Relaxed structures from a DFT study of Ru(C2H5)F4 adsorbed on Al/Ru-terminated RuAl(110)

They can include metastable forms and reference structures, such as a clean host or a free molecule. Learned potentials proposed many of the starting structures, and made any amorphous part.

A slab (Al32C2F4H5Ru33), relaxed in rev-vdW-DF2 with the first 32 atoms held:
76
Lattice="10.3674 0 0 -3.4558 9.7744 0 0 0 25" pbc="T T F"
Ru 0.864 1.222 6
Al 3.456 1.222 6
Ru 6.048 1.222 6
Al 8.639 1.222 6
Al 0 3.665 6
Ru 2.592 3.665 6
Al 5.184 3.665 6
Ru 7.776 3.665 6
Ru -0.864 6.109 6
Al 1.728 6.109 6
Ru 4.32 6.109 6
Al 6.912 6.109 6
Al -1.728 8.553 6
Ru 0.864 8.553 6
Al 3.456 8.553 6
Ru 6.048 8.553 6
Al 0 0 8.116
Ru 2.592 0 8.116
Al 5.184 0 8.116
Ru 7.776 0 8.116
Ru -0.864 2.444 8.116
Al 1.728 2.444 8.116
Ru 4.32 2.444 8.116
Al 6.912 2.444 8.116
Al -1.728 4.887 8.116
Ru 0.864 4.887 8.116
Al 3.456 4.887 8.116
Ru 6.048 4.887 8.116
Ru -2.592 7.331 8.116
Al 0 7.331 8.116
Ru 2.592 7.331 8.116
Al 5.184 7.331 8.116
Al 3.456 1.222 10.194
Al 8.64 1.22 10.228
Al 0.01 3.679 10.175
Ru 2.598 3.668 10.202
Al 5.195 3.657 10.187
Ru -0.864 6.114 10.202
Al 1.728 6.109 10.214
Ru 4.319 6.103 10.201
Al 6.912 6.109 10.194
Al 3.447 8.539 10.175
Al -1.738 8.56 10.185
Ru 0.859 8.551 10.202
Ru 0.83 1.224 10.263
Ru 6.083 1.219 10.266
Ru 7.791 3.633 10.267
Ru 6.034 8.584 10.263
Al 5.133 0.025 12.326
Al 1.773 2.419 12.324
Ru 4.302 2.481 12.268
Ru 0.852 4.869 12.267
Al 3.422 4.912 12.343
Ru 6.007 4.891 12.268
Al 8.6 4.927 12.327
Ru -2.55 7.331 12.268
Al 0.036 7.306 12.342
Ru 2.605 7.349 12.267
Al 5.223 7.296 12.324
Ru -0.851 9.736 12.267
Ru -0.815 2.519 12.361
Ru 4.265 9.702 12.366
Al -3.428 9.755 12.543
Al 6.875 2.468 12.556
F 10.338 0.021 14.383
Ru 8.633 1.223 14.39
F 6.931 2.43 14.395
F -0.571 2.845 14.507
F 4.03 9.364 14.508
C 8.51 1.262 16.491
H 7.437 1.092 16.665
H 8.768 2.304 16.732
H 5.704 8.995 16.851
H 0.096 0.429 16.964
C 9.399 0.246 17.167
H 9.259 0.293 18.262

A slab (Al32C2F4H5Ru33), relaxed in rev-vdW-DF2 with the first 32 atoms held:
76
Lattice="10.3674 0 0 -3.4558 9.7744 0 0 0 25" pbc="T T F"
Ru 0.864 1.222 6
Al 3.456 1.222 6
Ru 6.048 1.222 6
Al 8.639 1.222 6
Al 0 3.665 6
Ru 2.592 3.665 6
Al 5.184 3.665 6
Ru 7.776 3.665 6
Ru -0.864 6.109 6
Al 1.728 6.109 6
Ru 4.32 6.109 6
Al 6.912 6.109 6
Al -1.728 8.553 6
Ru 0.864 8.553 6
Al 3.456 8.553 6
Ru 6.048 8.553 6
Al 0 0 8.116
Ru 2.592 0 8.116
Al 5.184 0 8.116
Ru 7.776 0 8.116
Ru -0.864 2.444 8.116
Al 1.728 2.444 8.116
Ru 4.32 2.444 8.116
Al 6.912 2.444 8.116
Al -1.728 4.887 8.116
Ru 0.864 4.887 8.116
Al 3.456 4.887 8.116
Ru 6.048 4.887 8.116
Ru -2.592 7.331 8.116
Al 0 7.331 8.116
Ru 2.592 7.331 8.116
Al 5.184 7.331 8.116
Al 1.652 6.003 10.085
Al 3.521 8.649 10.129
Ru 0.862 1.226 10.203
Al 3.455 1.211 10.179
Ru 6.028 1.232 10.233
Al 8.646 1.23 10.2
Al -0.007 3.655 10.207
Ru 2.614 3.657 10.231
Al 5.186 3.686 10.19
Ru 7.781 3.665 10.202
Ru -0.881 6.127 10.232
Al 6.901 6.105 10.181
Ru 6.062 8.537 10.235
Al -1.711 8.562 10.19
Ru 4.272 6.158 10.41
Ru 0.92 8.519 10.409
Ru 2.542 7.251 12.002
Ru 0.856 4.887 12.239
Al 0.032 0.007 12.337
Ru 2.601 0.031 12.266
Ru 7.802 0.024 12.254
Ru 4.311 2.438 12.261
Ru 9.496 2.435 12.303
Al 1.709 2.451 12.343
Al 6.908 2.473 12.334
Al -1.719 4.873 12.346
Ru 6.072 4.904 12.268
Ru 7.777 7.323 12.263
Al 5.215 0.082 12.585
Al 3.481 4.806 12.581
Al -0.078 7.331 12.599
Al 5.256 7.382 12.616
F 3.232 5.414 14.278
F 0.57 7.346 14.307
Ru 2.715 7.51 14.381
F 4.784 7.654 14.41
F 2.2 9.522 14.374
H 1.371 6.121 16.2
C 2.259 6.762 16.271
H 3.151 6.176 16.536
H 1.144 8.542 16.837
H 2.916 8.711 17.004
C 2.07 8.01 17.097
H 2.017 7.737 18.168

A slab (Al32C2F4H5Ru33), relaxed in rev-vdW-DF2 with the first 32 atoms held:
76
Lattice="10.3674 0 0 -3.4558 9.7744 0 0 0 25" pbc="T T F"
Ru 0.864 1.222 6
Al 3.456 1.222 6
Ru 6.048 1.222 6
Al 8.639 1.222 6
Al 0 3.665 6
Ru 2.592 3.665 6
Al 5.184 3.665 6
Ru 7.776 3.665 6
Ru -0.864 6.109 6
Al 1.728 6.109 6
Ru 4.32 6.109 6
Al 6.912 6.109 6
Al -1.728 8.553 6
Ru 0.864 8.553 6
Al 3.456 8.553 6
Ru 6.048 8.553 6
Al 0 0 8.116
Ru 2.592 0 8.116
Al 5.184 0 8.116
Ru 7.776 0 8.116
Ru -0.864 2.444 8.116
Al 1.728 2.444 8.116
Ru 4.32 2.444 8.116
Al 6.912 2.444 8.116
Al -1.728 4.887 8.116
Ru 0.864 4.887 8.116
Al 3.456 4.887 8.116
Ru 6.048 4.887 8.116
Ru -2.592 7.331 8.116
Al 0 7.331 8.116
Ru 2.592 7.331 8.116
Al 5.184 7.331 8.116
Al 5.233 3.73 10.144
Ru 0.864 1.232 10.236
Al 3.408 1.177 10.204
Al 8.626 1.2 10.185
Al 0.013 3.681 10.207
Ru 7.802 3.651 10.196
Ru -0.88 6.115 10.197
Al 1.708 6.089 10.157
Ru 4.296 6.12 10.228
Al 6.901 6.093 10.215
Ru 6.058 8.538 10.206
Al -1.725 8.561 10.202
Ru 0.88 8.563 10.248
Al 3.464 8.57 10.199
Ru 5.997 1.222 10.279
Ru 2.617 3.644 10.362
Ru 4.356 2.441 12.226
Ru 2.512 7.309 12.208
Al 0.001 0.009 12.324
Al 6.931 2.421 12.307
Ru 9.444 2.447 12.254
Ru 6.095 4.84 12.32
Al -1.702 4.908 12.337
Ru 0.836 4.997 12.275
Al 5.17 7.295 12.345
Ru 7.737 7.329 12.272
Al -0.076 7.356 12.299
Ru 4.383 9.747 12.284
Al 3.595 4.867 12.417
Ru -0.889 9.737 12.375
Al 1.589 2.474 12.508
Al 1.825 9.688 12.568
F 2.684 5.244 13.883
Ru 3.702 1.592 14.302
F 1.869 2.577 14.315
F 5.338 0.298 14.38
F -0.869 9.652 14.5
H 6.105 4.258 14.599
H 6.64 2.729 15.363
C 4.481 3.097 15.444
C 5.919 3.556 15.453
H 3.772 3.937 15.469
H 4.272 2.443 16.335
H 6.16 4.126 16.368

A slab (Al32C2F4H5Ru33), relaxed in rev-vdW-DF2 with the first 32 atoms held:
76
Lattice="10.3674 0 0 -3.4558 9.7744 0 0 0 25" pbc="T T F"
Ru 0.864 1.222 6
Al 3.456 1.222 6
Ru 6.048 1.222 6
Al 8.639 1.222 6
Al 0 3.665 6
Ru 2.592 3.665 6
Al 5.184 3.665 6
Ru 7.776 3.665 6
Ru -0.864 6.109 6
Al 1.728 6.109 6
Ru 4.32 6.109 6
Al 6.912 6.109 6
Al -1.728 8.553 6
Ru 0.864 8.553 6
Al 3.456 8.553 6
Ru 6.048 8.553 6
Al 0 0 8.116
Ru 2.592 0 8.116
Al 5.184 0 8.116
Ru 7.776 0 8.116
Ru -0.864 2.444 8.116
Al 1.728 2.444 8.116
Ru 4.32 2.444 8.116
Al 6.912 2.444 8.116
Al -1.728 4.887 8.116
Ru 0.864 4.887 8.116
Al 3.456 4.887 8.116
Ru 6.048 4.887 8.116
Ru -2.592 7.331 8.116
Al 0 7.331 8.116
Ru 2.592 7.331 8.116
Al 5.184 7.331 8.116
Al 5.118 3.569 10.128
Al 6.988 6.216 10.086
Ru 0.866 1.217 10.203
Al 3.449 1.213 10.2
Ru 6.067 1.212 10.233
Al 8.64 1.234 10.18
Al -0.018 3.656 10.19
Ru 2.577 3.681 10.234
Ru -0.847 6.092 10.232
Al 1.739 6.114 10.181
Al 3.453 8.532 10.19
Al -1.721 8.562 10.207
Ru 0.858 8.553 10.202
Ru 6.026 8.562 10.23
Ru 7.718 3.699 10.409
Ru 4.369 6.061 10.41
Ru 6.097 4.967 12.004
Ru -2.585 7.332 12.241
Ru 2.598 0.009 12.303
Ru 7.784 0.005 12.261
Al 1.697 2.437 12.336
Ru 4.295 2.42 12.254
Ru 9.496 2.412 12.268
Ru 0.86 4.895 12.262
Al -0.01 7.345 12.346
Ru 2.566 7.316 12.268
Al 1.73 9.746 12.334
Al -3.438 9.767 12.343
Al 6.881 2.361 12.587
Al 3.38 4.837 12.608
Al -1.652 4.887 12.593
Al 5.158 7.413 12.58
F 8.066 4.869 14.299
F 5.398 6.798 14.276
F 6.444 2.691 14.374
F 3.845 4.563 14.401
Ru 5.918 4.703 14.386
C 6.353 5.391 16.299
H 7.42 5.636 16.365
H 5.724 6.276 16.461
H 4.906 3.855 16.872
H 6.616 3.332 16.977
C 5.933 4.183 17.106
H 5.93 4.448 18.181

A slab (Al32C2F4H5Ru33), relaxed in rev-vdW-DF2 with the first 32 atoms held:
76
Lattice="10.3674 0 0 -3.4558 9.7744 0 0 0 25" pbc="T T F"
Ru 0.864 1.222 6
Al 3.456 1.222 6
Ru 6.048 1.222 6
Al 8.639 1.222 6
Al 0 3.665 6
Ru 2.592 3.665 6
Al 5.184 3.665 6
Ru 7.776 3.665 6
Ru -0.864 6.109 6
Al 1.728 6.109 6
Ru 4.32 6.109 6
Al 6.912 6.109 6
Al -1.728 8.553 6
Ru 0.864 8.553 6
Al 3.456 8.553 6
Ru 6.048 8.553 6
Al 0 0 8.116
Ru 2.592 0 8.116
Al 5.184 0 8.116
Ru 7.776 0 8.116
Ru -0.864 2.444 8.116
Al 1.728 2.444 8.116
Ru 4.32 2.444 8.116
Al 6.912 2.444 8.116
Al -1.728 4.887 8.116
Ru 0.864 4.887 8.116
Al 3.456 4.887 8.116
Ru 6.048 4.887 8.116
Ru -2.592 7.331 8.116
Al 0 7.331 8.116
Ru 2.592 7.331 8.116
Al 5.184 7.331 8.116
Al 3.466 1.235 10.174
Ru 6.053 1.224 10.202
Al 8.651 1.213 10.187
Al 0.001 3.665 10.194
Ru 2.592 3.67 10.202
Al 5.184 3.666 10.214
Ru 7.776 3.659 10.202
Al 1.718 6.116 10.185
Ru 4.315 6.107 10.202
Al 6.903 6.095 10.174
Al -1.727 8.551 10.228
Al 3.457 8.553 10.194
Ru 0.879 1.189 10.267
Ru -0.877 6.14 10.263
Ru 6.083 8.549 10.266
Ru 0.83 8.555 10.263
Ru 7.758 0.038 12.268
Ru 4.308 2.425 12.267
Ru 9.463 2.447 12.268
Al 1.689 2.483 12.328
Al 6.878 2.468 12.343
Al -1.688 4.852 12.324
Ru 0.906 4.888 12.268
Al 3.493 4.862 12.342
Ru 6.062 4.905 12.266
Ru 2.604 7.291 12.267
Al 5.133 7.356 12.326
Al 1.774 9.75 12.324
Ru 2.642 0.075 12.36
Ru 7.72 7.258 12.366
Al 0.027 7.311 12.543
Al 10.332 0.024 12.556
F -0.031 7.351 14.383
Ru -1.735 8.554 14.39
F -3.437 9.762 14.395
F 2.884 0.401 14.505
F 7.485 6.92 14.508
C -1.858 8.595 16.49
H -2.929 8.416 16.666
H -1.609 9.64 16.729
H -1.191 6.559 16.853
H 0.102 7.779 16.963
C -0.96 7.587 17.167
H -1.099 7.636 18.263
